Relaxed structures from a DFT study of W on C's site at the Lomer edge dislocation in C (Fd-3m)

They can include metastable forms and reference structures, such as a clean host or a free molecule. Learned potentials proposed many of the starting structures, and made any amorphous part.

The defect in the dipole's cell (C559W, charge -1, net moment 1 μB), relaxed in r2SCAN:
560
Lattice="12.608 -12.6352 -1.2587 12.6073 12.6352 1.2585 0 0 10.0687" pbc="T T T"
C 12.618 -11.265 0.002
C 13.985 -10.378 0.001
C 11.483 -10.32 0.007
C 12.911 -7.662 0
C 15.445 -7.692 0
C 7.975 -7.567 0
C 10.437 -7.628 0
C 11.687 -6.756 0
C 14.19 -6.77 0
C 16.747 -6.793 0.002
C 6.722 -6.734 0
C 9.223 -6.739 0
C 5.482 -4.231 0
C 7.962 -4.231 0
C 10.395 -4.132 0
C 12.859 -4.069 0
C 15.405 -4.032 0.001
C 18.008 -4.028 0.028
C 20.651 -4.029 0.029
C 6.722 -3.434 0
C 4.312 -3.304 0
C 9.132 -3.304 0
C 11.551 -3.189 0
C 14.05 -3.144 0
C 16.632 -3.081 0.001
C 22.027 -3.081 0.001
C 5.923 -0.849 0
C 7.521 -0.849 0
C 0.995 -0.467 0.001
C 3.501 -0.545 0
C 9.943 -0.545 0
C 12.449 -0.467 0
C 14.966 -0.407 0.004
C 23.694 -0.406 0.004
C 17.474 -0.238 0.009
C 21.187 -0.236 0.01
C 19.328 -3.178 0.144
C 12.475 -12.155 1.259
C 14.069 -9.483 1.259
C 11.569 -9.432 1.261
C 12.871 -8.557 1.26
C 15.411 -8.604 1.259
C 10.403 -8.497 1.259
C 6.722 -5.899 1.258
C 9.222 -5.892 1.258
C 11.685 -5.873 1.258
C 14.187 -5.862 1.259
C 16.743 -5.873 1.269
C 19.33 -5.87 1.265
C 5.469 -5.066 1.258
C 7.975 -5.066 1.258
C 10.433 -5.001 1.258
C 12.904 -4.966 1.258
C 15.439 -4.948 1.26
C 18.01 -4.944 1.273
C 6.722 -2.626 1.258
C 4.378 -2.438 1.258
C 9.066 -2.438 1.258
C 11.461 -2.296 1.259
C 13.965 -2.249 1.259
C 16.56 -2.181 1.259
C 22.098 -2.181 1.258
C 19.327 -2.119 1.267
C 5.637 -1.676 1.258
C 7.807 -1.676 1.258
C 3.318 -1.433 1.258
C 10.125 -1.433 1.258
C 12.594 -1.357 1.259
C 15.119 -1.301 1.259
C 23.541 -1.3 1.259
C 17.713 -1.171 1.253
C 20.946 -1.17 1.252
C 5.169 1.187 1.258
C 8.275 1.187 1.258
C 2.539 1.312 1.259
C 10.905 1.311 1.259
C 13.434 1.37 1.26
C 15.891 1.461 1.268
C 22.768 1.462 1.268
C 18.24 1.679 1.258
C 20.419 1.679 1.258
C 6.722 2.069 1.258
C 3.976 2.182 1.258
C 9.468 2.182 1.259
C 12.067 2.257 1.259
C 14.569 2.314 1.265
C 16.976 2.446 1.261
C 21.683 2.446 1.261
C 19.329 2.627 1.259
C 5.426 4.895 1.26
C 8.018 4.895 1.259
C 10.607 4.943 1.259
C 13.14 4.973 1.259
C 15.614 5.007 1.259
C 18.076 5.069 1.259
C 6.722 5.832 1.26
C 9.304 5.843 1.26
C 11.862 5.866 1.258
C 14.365 5.879 1.259
C 16.828 5.896 1.259
C 15.656 8.504 1.258
C 10.646 8.604 1.259
C 13.192 8.567 1.259
C 14.5 9.446 1.258
C 12.001 9.491 1.258
C 12.614 -11.268 2.517
C 13.983 -10.379 2.517
C 11.478 -10.326 2.517
C 12.911 -7.662 2.517
C 15.443 -7.694 2.519
C 7.975 -7.566 2.517
C 10.437 -7.628 2.517
C 11.687 -6.756 2.517
C 14.189 -6.77 2.517
C 16.743 -6.795 2.521
C 6.722 -6.733 2.517
C 9.223 -6.739 2.517
C 5.482 -4.231 2.517
C 7.962 -4.231 2.517
C 10.397 -4.131 2.517
C 12.862 -4.069 2.517
C 15.406 -4.034 2.517
C 18.007 -3.983 2.521
C 20.652 -3.982 2.521
C 6.722 -3.433 2.517
C 4.311 -3.304 2.517
C 9.133 -3.304 2.517
C 11.554 -3.189 2.517
C 14.057 -3.146 2.517
C 16.639 -3.089 2.517
C 22.02 -3.089 2.517
C 19.329 -2.996 2.537
C 5.923 -0.849 2.517
C 7.521 -0.849 2.517
C 0.989 -0.469 2.517
C 3.499 -0.546 2.517
C 9.945 -0.546 2.517
C 12.455 -0.469 2.517
C 14.985 -0.417 2.518
C 23.674 -0.416 2.518
C 17.588 -0.307 2.516
C 21.072 -0.307 2.516
C 5 0.31 2.517
C 8.443 0.31 2.517
C 2.396 0.426 2.517
C 11.047 0.426 2.517
C 13.577 0.48 2.518
C 16.082 0.563 2.521
C 22.577 0.563 2.52
C 18.525 0.846 2.514
C 20.135 0.846 2.514
C 6.722 2.992 2.518
C 4.042 3.086 2.517
C 9.402 3.086 2.518
C 11.983 3.152 2.517
C 14.482 3.203 2.519
C 16.914 3.309 2.518
C 21.744 3.31 2.518
C 19.329 3.434 2.518
C 5.408 3.964 2.518
C 8.035 3.964 2.518
C 10.64 4.031 2.518
C 13.18 4.078 2.518
C 15.649 4.138 2.518
C 18.088 4.233 2.518
C 20.571 4.234 2.518
C 16.829 6.743 2.517
C 9.309 6.763 2.528
C 11.864 6.773 2.517
C 14.366 6.762 2.517
C 15.618 7.634 2.517
C 8.041 7.692 2.531
C 10.612 7.687 2.519
C 13.147 7.67 2.517
C 14.59 10.339 2.517
C 12.086 10.386 2.518
C 13.457 11.279 2.517
C 12.475 -12.155 3.774
C 14.068 -9.485 3.775
C 11.569 -9.433 3.773
C 12.871 -8.558 3.774
C 15.409 -8.607 3.775
C 10.402 -8.497 3.774
C 6.722 -5.899 3.775
C 9.222 -5.892 3.775
C 11.685 -5.873 3.775
C 14.188 -5.862 3.775
C 16.746 -5.862 3.775
C 19.33 -5.856 3.775
C 5.469 -5.066 3.775
C 7.975 -5.066 3.775
C 10.434 -5.001 3.775
C 12.905 -4.966 3.775
C 15.44 -4.947 3.775
C 18.027 -4.913 3.775
C 6.722 -2.625 3.775
C 4.378 -2.438 3.775
C 9.066 -2.438 3.775
C 11.463 -2.296 3.775
C 13.972 -2.251 3.775
C 16.573 -2.184 3.775
C 22.086 -2.184 3.775
C 19.329 -2.081 3.775
C 5.637 -1.676 3.775
C 7.807 -1.676 3.775
C 3.317 -1.433 3.775
C 10.127 -1.433 3.775
C 12.598 -1.357 3.775
C 15.129 -1.303 3.775
C 23.53 -1.303 3.775
C 17.758 -1.185 3.775
C 20.9 -1.185 3.775
C 5.169 1.186 3.775
C 8.275 1.186 3.775
C 2.537 1.311 3.775
C 10.907 1.31 3.775
C 13.438 1.367 3.775
C 15.908 1.445 3.775
C 22.751 1.445 3.775
C 18.242 1.673 3.775
C 20.417 1.673 3.775
C 6.722 2.069 3.776
C 3.975 2.181 3.775
C 9.468 2.181 3.775
C 12.068 2.256 3.775
C 14.573 2.309 3.775
C 16.98 2.441 3.775
C 21.679 2.441 3.775
C 19.329 2.623 3.775
C 5.425 4.895 3.778
C 8.019 4.895 3.778
C 10.609 4.941 3.778
C 13.14 4.973 3.775
C 15.615 5.007 3.775
C 18.076 5.069 3.775
C 6.722 5.835 3.778
C 9.308 5.84 3.779
C 11.863 5.865 3.776
C 14.365 5.88 3.775
C 16.828 5.896 3.775
C 15.655 8.504 3.775
C 10.645 8.602 3.776
C 13.189 8.567 3.776
C 14.497 9.446 3.775
C 11.994 9.489 3.776
C 12.618 -11.266 5.032
C 13.984 -10.379 5.033
C 11.483 -10.321 5.027
C 12.91 -7.663 5.033
C 15.443 -7.695 5.031
C 7.975 -7.567 5.033
C 10.437 -7.628 5.033
C 11.686 -6.756 5.033
C 14.188 -6.771 5.033
C 16.743 -6.795 5.03
C 6.722 -6.734 5.033
C 9.223 -6.739 5.033
C 5.482 -4.231 5.034
C 7.962 -4.231 5.034
C 10.396 -4.132 5.034
C 12.862 -4.069 5.034
C 15.406 -4.034 5.033
C 18.007 -3.983 5.029
C 20.652 -3.983 5.029
C 6.722 -3.433 5.034
C 4.311 -3.304 5.034
C 9.133 -3.304 5.034
C 11.554 -3.189 5.034
C 14.057 -3.146 5.034
C 16.639 -3.089 5.033
C 22.02 -3.089 5.033
C 19.329 -2.996 5.014
C 5.923 -0.849 5.034
C 7.521 -0.849 5.034
C 0.989 -0.469 5.033
C 3.499 -0.546 5.034
C 9.945 -0.546 5.034
C 12.455 -0.47 5.033
C 14.985 -0.417 5.032
C 23.674 -0.416 5.032
C 17.588 -0.307 5.034
C 21.071 -0.307 5.035
C 5 0.31 5.034
C 8.444 0.309 5.034
C 2.396 0.426 5.034
C 11.048 0.426 5.034
C 13.577 0.48 5.033
C 16.081 0.563 5.03
C 22.577 0.563 5.03
C 18.525 0.846 5.036
C 20.134 0.846 5.036
C 6.722 2.991 5.034
C 4.041 3.084 5.034
C 9.402 3.084 5.034
C 11.984 3.15 5.033
C 14.483 3.202 5.031
C 16.914 3.309 5.032
C 21.744 3.309 5.032
C 19.329 3.434 5.033
C 5.408 3.962 5.034
C 8.036 3.962 5.034
C 10.643 4.028 5.034
C 13.181 4.077 5.032
C 15.649 4.138 5.033
C 18.088 4.233 5.033
C 20.571 4.233 5.033
C 16.829 6.743 5.034
C 9.305 6.773 5.034
C 11.864 6.773 5.034
C 14.366 6.762 5.034
C 15.617 7.634 5.034
C 8.024 7.723 5.034
C 10.611 7.688 5.034
C 13.146 7.67 5.034
C 14.588 10.339 5.034
C 12.08 10.385 5.034
C 13.453 11.278 5.034
C 12.48 -12.154 6.291
C 14.068 -9.484 6.292
C 11.569 -9.433 6.291
C 12.871 -8.558 6.292
C 15.411 -8.605 6.292
C 10.403 -8.497 6.292
C 6.722 -5.9 6.292
C 9.222 -5.893 6.292
C 11.685 -5.874 6.292
C 14.187 -5.862 6.292
C 16.743 -5.873 6.281
C 19.33 -5.87 6.285
C 5.469 -5.066 6.292
C 7.975 -5.066 6.292
C 10.433 -5.002 6.292
C 12.904 -4.966 6.292
C 15.439 -4.949 6.291
C 18.01 -4.944 6.278
C 6.722 -2.626 6.292
C 4.378 -2.438 6.292
C 9.066 -2.438 6.292
C 11.461 -2.296 6.292
C 13.965 -2.249 6.292
C 16.56 -2.181 6.292
C 22.098 -2.181 6.292
C 19.328 -2.119 6.284
C 5.637 -1.676 6.292
C 7.807 -1.676 6.292
C 3.319 -1.433 6.292
C 10.125 -1.433 6.292
C 12.595 -1.357 6.292
C 15.119 -1.301 6.291
C 23.54 -1.3 6.291
C 17.713 -1.17 6.298
C 20.946 -1.17 6.299
C 5.169 1.186 6.292
C 8.275 1.186 6.292
C 2.538 1.311 6.292
C 10.906 1.311 6.292
C 13.434 1.369 6.291
C 15.891 1.461 6.283
C 22.768 1.462 6.283
C 18.24 1.679 6.293
C 20.419 1.679 6.293
C 6.722 2.069 6.292
C 3.976 2.181 6.292
C 9.468 2.181 6.292
C 12.068 2.256 6.292
C 14.569 2.314 6.285
C 16.976 2.446 6.29
C 21.683 2.446 6.29
C 19.329 2.627 6.292
C 5.425 4.895 6.29
C 8.019 4.895 6.29
C 10.609 4.94 6.29
C 13.141 4.972 6.292
C 15.615 5.007 6.292
C 18.076 5.069 6.292
C 6.722 5.835 6.29
C 9.308 5.84 6.288
C 11.863 5.864 6.292
C 14.365 5.879 6.292
C 16.828 5.896 6.292
C 15.655 8.504 6.292
C 10.645 8.601 6.292
C 13.189 8.566 6.292
C 14.497 9.446 6.292
C 11.994 9.489 6.292
C 19.329 -3.178 7.405
C 16.747 -6.793 7.549
C 15.405 -4.032 7.55
C 18.008 -4.029 7.522
C 20.651 -4.029 7.522
C 16.632 -3.081 7.55
C 22.027 -3.081 7.55
C 14.966 -0.407 7.546
C 23.694 -0.406 7.546
C 17.474 -0.238 7.541
C 21.187 -0.236 7.541
C 13.572 0.481 7.549
C 16.057 0.589 7.527
C 22.603 0.59 7.527
C 14.483 3.202 7.549
C 16.913 3.311 7.55
C 21.746 3.311 7.55
C 9.309 6.762 7.54
C 8.041 7.692 7.536
C 10.612 7.687 7.549
C 12.618 -11.266 7.551
C 13.985 -10.378 7.551
C 11.482 -10.323 7.551
C 12.911 -7.663 7.551
C 15.445 -7.692 7.55
C 7.976 -7.567 7.551
C 10.437 -7.628 7.551
C 11.687 -6.756 7.551
C 14.189 -6.77 7.551
C 6.722 -6.734 7.551
C 9.223 -6.739 7.551
C 5.482 -4.231 7.551
C 7.962 -4.231 7.551
C 10.395 -4.132 7.551
C 12.859 -4.069 7.55
C 6.722 -3.434 7.551
C 4.312 -3.304 7.551
C 9.132 -3.304 7.551
C 11.551 -3.189 7.551
C 14.05 -3.145 7.551
C 5.923 -0.849 7.551
C 7.521 -0.849 7.551
C 0.995 -0.467 7.55
C 3.501 -0.545 7.551
C 9.943 -0.545 7.551
C 12.449 -0.467 7.55
C 5.001 0.31 7.551
C 8.443 0.309 7.551
C 2.398 0.426 7.551
C 11.046 0.426 7.551
C 18.502 0.853 7.552
C 20.157 0.853 7.552
C 6.722 2.992 7.55
C 4.042 3.086 7.551
C 9.402 3.085 7.551
C 11.983 3.151 7.551
C 19.329 3.436 7.55
C 5.408 3.964 7.55
C 8.035 3.964 7.55
C 10.64 4.031 7.55
C 13.181 4.077 7.55
C 15.649 4.138 7.55
C 18.088 4.234 7.55
C 20.571 4.234 7.55
C 16.829 6.742 7.551
C 11.864 6.773 7.55
C 14.366 6.762 7.551
C 15.618 7.634 7.551
C 13.147 7.669 7.551
C 14.59 10.339 7.551
C 12.086 10.386 7.55
C 13.457 11.279 7.55
C 12.48 -12.154 8.811
C 14.069 -9.483 8.81
C 11.569 -9.433 8.811
C 12.871 -8.558 8.81
C 15.412 -8.604 8.81
C 10.403 -8.497 8.81
C 6.722 -5.9 8.81
C 9.222 -5.893 8.81
C 11.685 -5.873 8.81
C 14.189 -5.861 8.81
C 16.75 -5.865 8.81
C 19.33 -5.869 8.81
C 5.469 -5.066 8.81
C 7.975 -5.066 8.81
C 10.433 -5.001 8.81
C 12.905 -4.965 8.81
C 15.443 -4.946 8.81
C 18.029 -4.936 8.81
C 6.722 -2.626 8.81
C 4.38 -2.439 8.81
C 9.064 -2.439 8.81
C 11.455 -2.295 8.81
C 13.944 -2.245 8.81
C 16.5 -2.152 8.81
C 22.16 -2.152 8.81
W 19.334 -1.849 8.809
C 5.638 -1.676 8.81
C 7.806 -1.676 8.81
C 3.321 -1.433 8.81
C 10.123 -1.433 8.81
C 12.586 -1.357 8.81
C 15.09 -1.304 8.81
C 23.57 -1.304 8.81
C 17.511 -1.033 8.81
C 21.152 -1.03 8.81
C 5.169 1.187 8.81
C 8.275 1.187 8.81
C 2.539 1.312 8.81
C 10.905 1.311 8.81
C 13.434 1.369 8.81
C 15.894 1.461 8.81
C 22.766 1.462 8.81
C 18.24 1.682 8.81
C 20.419 1.682 8.81
C 6.722 2.069 8.81
C 3.976 2.182 8.81
C 9.467 2.182 8.81
C 12.067 2.257 8.81
C 14.57 2.312 8.81
C 16.975 2.447 8.81
C 21.684 2.448 8.81
C 19.329 2.629 8.81
C 5.425 4.895 8.808
C 8.018 4.895 8.808
C 10.607 4.943 8.809
C 13.14 4.972 8.81
C 15.614 5.007 8.81
C 18.076 5.069 8.81
C 6.722 5.832 8.808
C 9.304 5.842 8.807
C 11.862 5.865 8.81
C 14.365 5.879 8.81
C 16.828 5.896 8.81
C 15.656 8.503 8.809
C 10.646 8.604 8.809
C 13.192 8.566 8.809
C 14.5 9.446 8.809
C 12.001 9.491 8.809
C 5.001 0.31 10.068
C 8.443 0.31 10.068
C 2.398 0.427 10.069
C 11.045 0.427 10.069
C 13.572 0.481 10.07
C 16.057 0.589 10.092
C 22.603 0.59 10.092
C 18.503 0.853 10.067
C 20.157 0.853 10.067
C 6.722 2.993 10.068
C 4.042 3.086 10.068
C 9.401 3.086 10.068
C 11.983 3.152 10.069
C 14.483 3.202 10.07
C 16.913 3.311 10.069
C 21.746 3.311 10.069
C 19.329 3.436 10.069
C 5.408 3.964 10.068
C 8.035 3.964 10.068
C 10.64 4.031 10.068
C 13.181 4.077 10.069
C 15.648 4.138 10.069
C 18.088 4.234 10.069
C 20.571 4.234 10.069
C 16.829 6.742 10.068
C 9.301 6.77 10.068
C 11.862 6.774 10.068
C 14.366 6.762 10.068
C 15.618 7.634 10.068
C 8.023 7.7 10.068
C 10.609 7.69 10.068
C 13.146 7.67 10.068
C 14.596 10.34 10.068
C 12.108 10.39 10.068
C 13.466 11.278 10.068
